DFT results

| Formula | Symmetry | Case | Functional | Remark | Result |
|---|---|---|---|---|---|
| bixbyite indium sesquioxide | Ia-3, No. 206 | Si_In–N_O, charge +1, spin 1/2, on the In site with 6 O at a mean 2.19 Å, about C1 symmetry, nucleus: O with 1 Si at 1.68 Å and 2 In at 2.47 to 2.48 Å, 2.74 Å from the atom with the most spin | DD-PBE0 on HSE06 geometries | this charge is never the stable one | isotropic ¹⁷O hyperfine coupling a -8.79 MHz; axial ¹⁷O hyperfine coupling b (A∥ = a + 2b) -6.81 MHz; quadrupole coupling eQVzz/h of ¹⁷O -4.65 MHz; net spin on the atom (in its Voronoi cell) 0.037 electrons |
| β-gallia | - | V_Ga–Si_Ga, charge -1, spin 1/2, on the Ga site with 4 O at a mean 1.84 Å and the Ga site with 4 O at a mean 1.84 Å, about Cs symmetry, nucleus: O with 3 Ga at 1.84 to 1.95 Å, 2.47 Å from the atom with the most spin | r2SCAN on HSE06 geometries | this charge is never the stable one; in a test radical the isotropic part was over 25% off the all-electron value | isotropic ¹⁷O hyperfine coupling a -9.19 MHz; axial ¹⁷O hyperfine coupling b (A∥ = a + 2b) -9.49 MHz |
| monoclinic hafnium dioxide | P21/c, No. 14 | Au_i defect, charge +2, spin 1/2, about Ci symmetry, nucleus: O with 3 Hf at 2.02 to 2.12 Å, 4.69 Å from the atom with the most spin, mean of 2 alike | DD-PBE0 on HSE06 geometries | this charge is never the stable one | isotropic ¹⁷O hyperfine coupling a -1.61 MHz; axial ¹⁷O hyperfine coupling b (A∥ = a + 2b) -0.90 MHz; quadrupole coupling eQVzz/h of ¹⁷O -0.82 MHz; net spin on the atom (in its Voronoi cell) 0.005 electrons |
| Si2N2O | Cmc21 | Fe on Si's site, charge -1, spin 5/2, about C1 symmetry, nucleus: O with 1 Si at 1.58 Å and 1 Fe at 1.82 Å, 1.82 Å from the atom with the most spin | r2SCAN on HSE06 geometries | in a test radical the isotropic part was over 25% off the all-electron value | isotropic ¹⁷O hyperfine coupling a -17.4 MHz; axial ¹⁷O hyperfine coupling b (A∥ = a + 2b) -1.79 MHz |
| monoclinic hafnium zirconate | Pc, No. 7 | V_O–Al_Zr, polar orthorhombic phase, Hf and Zr in alternate (001) planes, charge +2, spin 1/2, on the O site with 2 Hf and 2 Zr at a mean 2.19 Å, about C1 symmetry, nucleus: O with 1 Al at 1.98 Å, 1 Zr at 2.04 Å and 1 Hf at 2.14 Å, 2.41 Å from the atom with the most spin | PBEsol on HSE06 geometries | - | isotropic ¹⁷O hyperfine coupling a -24.0 MHz; axial ¹⁷O hyperfine coupling b (A∥ = a + 2b) -32.5 MHz; quadrupole coupling eQVzz/h of ¹⁷O -2.61 MHz; net spin on the atom (in its Voronoi cell) 0.208 electrons |
| zinc(II) oxide | - | Mn_Zn defect, charge +2, spin 3/2, about Cs symmetry, nucleus: O with 1 Mn at 1.82 Å and 3 Zn at 2.04 to 2.12 Å, 1.82 Å from the atom with the most spin, mean of 2 alike | hybrid DFT (HSE06) | - | isotropic ¹⁷O hyperfine coupling a -12.0 MHz; axial ¹⁷O hyperfine coupling b (A∥ = a + 2b) -4.57 MHz; quadrupole coupling eQVzz/h of ¹⁷O -2.11 MHz; field-gradient asymmetry η 0.37; net spin on the atom (in its Voronoi cell) 0.061 electrons; net s spin on the atom (in its PAW sphere) 0.004 electrons |
| α-quartz SiO2 | P3221 | C on O's site next to Sn on Si's site, charge -1, spin 1/2, about C1 symmetry, nucleus: O with 2 Si at 1.60 to 1.64 Å, 2.81 Å from the atom with the most spin | r2SCAN on HSE06 geometries | in a test radical the isotropic part was over 25% off the all-electron value | isotropic ¹⁷O hyperfine coupling a -9.87 MHz; axial ¹⁷O hyperfine coupling b (A∥ = a + 2b) -6.06 MHz |
| monoclinic indium gallium zinc oxide | P2/m, No. 10 | Zn_Ga defect, Ga and Zn ordered in rows, charge 0, spin 1/2, about Cs symmetry, nucleus: O with 1 Zn at 2.00 Å and 3 In at 2.16 to 2.17 Å, 2.89 Å from the atom with the most spin, mean of 2 alike | DD-PBE0 on HSE06 geometries | - | isotropic ¹⁷O hyperfine coupling a -2.96 MHz; axial ¹⁷O hyperfine coupling b (A∥ = a + 2b) -4.86 MHz; net spin on the atom (in its Voronoi cell) 0.025 electrons |
| antiferrodistortive strontium titanium oxide | - | Cu_Ti defect, charge -1, spin 1, about C1 symmetry, nucleus: O with 1 Ti at 1.88 Å, 1 Cu at 1.99 Å and 3 Sr at 2.65 to 2.73 Å, 1.99 Å from the atom with the most spin, mean of 3 alike | hybrid DFT (HSE06) | some of the distortion may be the host's own | isotropic ¹⁷O hyperfine coupling a -29.8 MHz; axial ¹⁷O hyperfine coupling b (A∥ = a + 2b) -10.3 MHz; quadrupole coupling eQVzz/h of ¹⁷O -3.57 MHz; field-gradient asymmetry η 0.02; net spin on the atom (in its Voronoi cell) 0.115 electrons; net s spin on the atom (in its PAW sphere) 0.008 electrons |
| baddeleyite (zirconium oxide) | - | V_O–Cl_O, charge -2, spin 1/2, on the O site with 4 Zr at a mean 2.21 Å and the O site with 3 Zr at a mean 2.09 Å, about C1 symmetry, nucleus: O with 4 Zr at 2.14 to 2.30 Å, 2.3 Å from the atom with the most spin | r2SCAN on HSE06 geometries | in a test radical the isotropic part was over 25% off the all-electron value | isotropic ¹⁷O hyperfine coupling a -5.30 MHz; axial ¹⁷O hyperfine coupling b (A∥ = a + 2b) -2.70 MHz |
| θ-Al2O3 | C2/m | vacancy of Al, charge +1, spin 1, on the Al site with 4 O at a mean 1.77 Å, about C1 symmetry, nucleus: O with 4 Al at 1.81 to 2.03 Å, 2.65 Å from the atom with the most spin | r2SCAN on HSE06 geometries | the state is in doubt; in a test radical the isotropic part was over 25% off the all-electron value | isotropic ¹⁷O hyperfine coupling a -3.95 MHz; axial ¹⁷O hyperfine coupling b (A∥ = a + 2b) -3.04 MHz |
| hexagonal lanthanum(III) oxide | P-3m1, No. 164 | V_La defect, charge 0, spin 1/2, about C1 symmetry, nucleus: O with 1 O at 1.33 Å and 2 La at 2.63 to 2.84 Å, part of the defect and with the most spin | r2SCAN on HSE06 geometries | a lower, rearranged state exists; the state is in doubt; in a test radical the isotropic part was over 25% off the all-electron value | isotropic ¹⁷O hyperfine coupling a -68.6 MHz; axial ¹⁷O hyperfine coupling b (A∥ = a + 2b) -92.1 MHz |
| rutile TiO2 | P42/mnm | vacancy of O, charge 0, spin 1, about C1 symmetry, nucleus: O with 3 Ti at 1.87 to 2.00 Å, 4.04 Å from the atom with the most spin | r2SCAN on HSE06 geometries | in a test radical the isotropic part was over 25% off the all-electron value | isotropic ¹⁷O hyperfine coupling a 2.44 MHz; axial ¹⁷O hyperfine coupling b (A∥ = a + 2b) -1.27 MHz |